Computed values

pristine W(110) slab, band of the W-O stretch of O bonded to Mo and W (mixed with the Mo-O stretch of O bonded to Mo and W; one mode per cell) at the reacting site before the step MoO2Cl* → MoO2* + Cl* (earlier: MoO2Cl2 dissociates at its bond to Cl), 1.1 nm² cell
functional: rev-vdW-DF2
remark: not checked against measurements; other bonds also changed, which the equation doesn't show
absolute IR intensity A per cell (E-field perpendicular to the surface): 9.6 km/mol

α-cristobalite SiO₂(101) surface with 4.9 single silanol groups per nm², band of the O-H stretch of hydrogen-bonded OH bonded to Hf and Si (one mode per cell) at the reacting site before the step O-HfCl3* + H2 → O-HfHCl2* + HCl (earlier: HfCl4 binds at O-H and loses Cl as HCl), 1.6 nm² cell
functional: DFT (PBEsol)
remark: not checked against measurements; rough, from few k-points
in-plane infrared intensity Ix + Iy per cell: 840 km/mol

hydroxylated α-Al₂O₃(0001) with a bridging OH density of 15.3 nm⁻², band of the Al-O stretch of O bonded to two Al and Ru (mixed with the Ru-O stretch of O bonded to two Al and Ru; one mode per cell) at the reacting site after the step O-H* + RuCp2 → O-Ru(C5H5)* + CpH, 1.4 nm² cell
functional: DFT (PBEsol)
remark: not checked against measurements; the product may have lower forms; rough, from few k-points
in-plane infrared intensity Ix + Iy per cell: 170 km/mol

hydroxylated hexagonal La2O3(0001), with 10.0 OH per nm², band of the La-O stretch of O bonded to Hf and three La (mixed with the La-O stretch of OH bonded to three La; the lower in wavenumber of 2 such; one mode per cell) at the reacting site after the step O-H* + O-HfCl3* → (O)2HfCl2* + HCl (earlier: HfCl4 binds at O-H and loses Cl as HCl), 1.2 nm² cell
functional: DFT (PBEsol)
remark: not checked against measurements; one of several forms of this termination; the product may have lower forms; less sure, as it couples to atoms that were held
absolute IR intensity A per cell (E-field perpendicular to the surface): 0.4 km/mol

Si(001)(2×1)-H, band of the Ge-B stretch of BH2 bonded to Ge and Si (mixed with the twist of BH2 bonded to Ge and Si; one mode per cell) at the reacting site after the step BH3(g) + H* → BH2* + H2(g) (at a surface Ge atom next to Si), 2.4 nm² cell
functional: DFT (PBEsol)
remark: not checked against measurements; the product may have lower forms; rough, from few k-points
in-plane infrared intensity Ix + Iy per cell: 290 km/mol

(0001) face of beta-Si₃N₄ carrying 6.0 NH₂ sites and 6.0 NH sites per nm², band of the bend of NH bonded to two Si (the higher in wavenumber of 2 such; one mode per cell) at the reacting site before the step N-MoF5* + N2H4 → N-MoF4(NHNH2)* + HF (earlier: MoF6 binds at N-H and loses F as HF; one surface proton had also moved), 1.5 nm² cell
functional: DFT (PBEsol)
remark: not checked against measurements; rough, from few k-points
in-plane infrared intensity Ix + Iy per cell: 200 km/mol

amorphous InGaZnO₄ with 6.9 OH/nm², band of the bend of OH bonded to Ga (one mode per cell) at the reacting site after the step O-H* + Si(OEt)4 → O-Si(OEt)3* + EtOH, 1.2 nm² cell
functional: DFT (PBEsol)
remark: not checked against measurements; one small patch, and a learned potential made the glass; the product may have lower forms; rough, from few k-points
in-plane infrared intensity Ix + Iy per cell: 1.5 km/mol

pristine Ru(0001) slab, band of the symmetric C-H stretch of CH3 bonded to C (2 modes per cell) at the reacting site before the step ZnEt* → Zn* + Et* (earlier: ZnEt2 dissociates at its bond to Et), 1.0 nm² cell
functional: r²SCAN+rVV10
remark: not checked against measurements
absolute IR intensity A per cell (E-field perpendicular to the surface): 13 km/mol

pristine Ir(111) slab, band of the rock of CH3 bonded to Si (mixed with the antisymmetric Si-C stretch of CH3 bonded to Si; the 2nd highest in wavenumber of 3 such; 2 modes per cell) at the reacting site before the step SiMe3* → SiMe2* + Me* (earlier: SiMe3(NMe2) dissociates at its bond to NMe2), 1.0 nm² cell
functional: r²SCAN+rVV10
remark: not checked against measurements
absolute IR intensity A per cell (E-field perpendicular to the surface): 0.1 km/mol

amorphous HfO₂ with 6.7 OH/nm², band of the O-H stretch of hydrogen-bonded OH bonded to two Hf (the higher in wavenumber of 2 such; one mode per cell) at the reacting site after the step O-HfCl3* + H2O → O-HfCl2(OH)* + HCl (earlier: HfCl4 binds at O-H and loses Cl as HCl), 1.2 nm² cell
functional: r²SCAN+rVV10
remark: not checked against measurements; one small patch, and a learned potential made the glass; the product may have lower forms
absolute IR intensity A per cell (E-field perpendicular to the surface): 27 km/mol

pristine Mo(110) slab, band of the antisymmetric C-H stretch of CH3 bonded to In and Mo (one mode per cell) at the reacting site after the step InMe3 → InMe2* + Me*, 1.1 nm² cell
functional: r²SCAN+rVV10
remark: not checked against measurements; the product may have lower forms
absolute IR intensity A per cell (E-field perpendicular to the surface): 0.2 km/mol

Ge(100)-(2×1) with 0.5 ML OH and 0.5 ML H (one of each on every dimer, OH all on one side of the row), band of the rock of CH3 bonded to Si (mixed with the antisymmetric Si-C stretch of CH3 bonded to Si; the 3rd highest in wavenumber of 3 such; 2 modes per cell) at the reacting site after the step O-H* + SiMe3(NMe2) → O-SiMe3* + HNMe2, 1.3 nm² cell
functional: DFT (PBEsol)
remark: not checked against measurements; the product may have lower forms; rough, from few k-points
in-plane infrared intensity Ix + Iy per cell: 12 km/mol

(3 OH + H₂O)/GaN(0001) with one adsorbate atop every surface Ga, band of the O-H stretch of weakly hydrogen-bonded OH bonded to Ga (the higher in wavenumber of 2 such; one mode per cell), 1.0 nm² cell
functional: DFT (PBEsol)
remark: not checked against measurements; the slab has an unscreened polarization field; another conformer than in r2SCAN+rVV10
absolute IR intensity A per cell (E-field perpendicular to the surface): 11 km/mol